formula & space group & system & functional & remark & result \\
\hline
PF$_3$⁻ formation from gaseous Ni(CO)(PF$_3$) by electron-induced ion-pair dissociation, leaving Ni(CO)⁺ & - & - & r²SCAN-D4//ωB97X-D3(BJ) & not checked against measurements; the double hybrid and the other functionals disagree & thermochemical onset at 0 K 10.12 eV \\
monoclinic HfO$_2$ & P2$_1$/c, no. 14 & substitutional molybdenum impurity at the hafnium site (Mo$_{Hf}$), charge +2 & hybrid DFT (HSE06) & - & 4th shortest Mo–O interatomic distance 1.99 Å; k$_{stretch}$(Mo–O) for the 4th nearest O 5.6 eV/Å²; 5th shortest Mo–O interatomic distance 2.01 Å; k$_{stretch}$(Mo–O) for the 5th nearest O 4.4 eV/Å²; 6th shortest Mo–O interatomic distance 2.18 Å; k$_{stretch}$(Mo–O) for the 6th nearest O 0.0 eV/Å² \\
dissociation step *CH$_2$C → *CH$_2$ + *C on the (110) facet of IrAl terminated by both Al and Ir & - & - & RPBE//rev-vdW-DF2 & - & E$_{TS}$ − E$_{IS}$, with the adsorbed reactant as initial state 2.17 eV \\
amorphous In-Ga-Zn oxide (In:Ga:Zn = 1:2:1) & - & O atom (bonded to 3 In at 2.07 to 2.12 Å), defect-free, quenched sample 1 & LAK on r²SCAN geometries & such values missed their lab check; a learned potential made the glass & C_Q(¹⁷O) 4.55 MHz \\
H-covered Si(001)-2×1 & - & neutral N atom on Si's site, 2.36 nm² cell & r²SCAN+rVV10 & includes a rearrangement of the surface; the dopant has lost some of that site's bonds & Hirshfeld charge of the N atom (in the second atomic layer) -0.33 e \\
a-SiO$_2$ with 4.1 F atoms/nm² & - & etch step (*O)SiF3 + HCl(g) → *OH + SiClF3(g) (HCl breaking the last Si-O back bond; once the site has reacted with 1 HF), at the Si that starts bonded to F at 1.56, F at 1.57, F at 1.57 and O at 1.61 Å, whose 1.61 Å bond breaks, 1.45 nm² cell & RPBE//r²SCAN+rVV10 & r2SCAN+rVV10 missed its lab check on barriers; one patch of a glass that a learned potential made; one site of one small amorphous model; the surface is metastable, as it has a lower form & E$_{act}$ (adsorbed reactants → TS) 1.47 eV; transition-state energy minus the sum of the isolated reactant energies 1.49 eV; reverse barrier height measured from the adsorbed product state 1.45 eV \\
splitting of chemisorbed TiH(CH$_3$)Cl$_2$ into adsorbed Ti(CH$_3$)Cl$_2$ and a hydrogen adatom on Al-terminated Al$_3$Ti(110) & - & - & rev-vdW-DF2 & this method puts whole depositions too far uphill & reaction energy with each species adsorbed separately 0.41 eV \\
a 6-atom Zn cluster on monolayer WSe2 & - & unreacted with the surface & HSE06+D3(BJ)//r²SCAN+rVV10 & the same calculation in r2SCAN+rVV10 missed its lab check; a larger cell may hold a lower, longer shape & energy of the heaped or upright form less the flat-lying form 0.37 eV \\